Crystal & Symmetry & Case & Theory & Remark & Formation energy [eV atom⁻¹] & expt. \\
\hline
ordered MoS0.75Te1.25 & Cm & - & r2SCAN+rVV10 & - & -0.56 & - \\
AgGeF6 & P-1 & - & PET-MAD-S 1.6 (machine-learned potential) & - & -2.12 & - \\
ReFeB8 & C2/m & - & r²SCAN & doubtful: it includes the strain energy of another functional's geometry & -0.05 & - \\
BeHg2 & Amm2 & - & PBE & - & 0.32 & - \\
Ta5Cr5N12 & P321 & - & r2SCAN+rVV10 & doubtful: it includes the strain energy of another functional's geometry & -0.97 & - \\
Li6In5Sn & P3m1 & - & PBEsol & doubtful: it includes the strain energy of another functional's geometry & -0.27 & - \\
potassium tetrafluoroindate & I-4m2 & - & r²SCAN & doubtful: it includes the strain energy of another functional's geometry & -2.73 & - \\
CdZnHf4O10 & Amm2 & - & r²SCAN & - & -3.24 & - \\
Mg2CdZnO4 & P3m1 & P3m1 order with 30% unlike pairs & PBE & - & -1.91 & - \\
Sn3TiS5Se3 & P3m1 & - & optB88-vdW & doubtful: it includes the strain energy of another functional's geometry & -0.69 & - \\
Ni3Cu3Sn2 & Amm2 & - & optB88-vdW & doubtful: it includes the strain energy of another functional's geometry & 0.02 & - \\
epsilon-tetramanganese nitride & - & - & PBE & doubtful & -0.20 & formation enthalpy -0.26 eV/atom (298 K) \\
Y2C2IBr & - & ultrathin sheet & PBE & - & -1.08 & - \\
Fe2CoPt2Ni3 & Pmm2 & - & PET-OMat-S (machine-learned potential) & - & -0.15 & - \\
LiMgP & P4/nmm & - & PET-OMat-S (machine-learned potential) & - & -0.70 & - \\
orthorhombic cesium lead bromide & Pnma & - & PET-MAD-S 1.6 (machine-learned potential) & - & -1.62 & - \\
MgPbS2 & R3m & - & PBE & - & -0.86 & - \\
Na4AuBiS4 & C2/m & - & PET-MAD-S 1.6 (machine-learned potential) & - & -0.81 & - \\
GaSnTe2 & P4/mmm & - & PET-OMat-S (machine-learned potential) & - & -0.22 & - \\
TaNb3As2P2 & Cm & - & PET-OMat-S (machine-learned potential) & - & -0.79 & - \\
ordered Sn0.1875Ge0.5625Si0.25 & P3m1 & - & PBEsol & - & 0.08 & - \\
InGaAsSb & R3m & - & r²SCAN & - & -0.32 & - \\
Zn3SeTe2 & P3m1 & - & PET-OMAD-S (machine-learned potential) & - & -0.47 & - \\
CrPtTe4 & P2/m & - & r²SCAN & doubtful: it includes the strain energy of another functional's geometry & -0.39 & - \\
CaMg4Sc & P-6m2 & - & PBE & - & -0.03 & - \\
CoNiSi2 & Pmn21 & - & PET-OMat-S (machine-learned potential) & - & -0.51 & - \\
Ta6WC7 & C2/m & - & MACE-MPA-0 (machine-learned potential) & - & -0.53 & - \\
BaAlGeH & P3m1 & - & PBE & - & -0.53 & - \\
ordered K0.5Li0.5Se & P63/mmc & - & PBEsol & - & -0.83 & - \\
niobium carbide & P-6m2 & - & SCAN & doubtful: it includes the strain energy of another functional's geometry & -0.20 & NbC (fcc, Fm-3m): formation enthalpy -140.6 kJ/mol (298 K) \\
ordered Ge0.125Si0.875 & Pm & - & revTPSS & doubtful: it includes the strain energy of another functional's geometry & 0.02 & - \\
PtPd2NiSi4 & Pm & - & PBE & - & -0.55 & - \\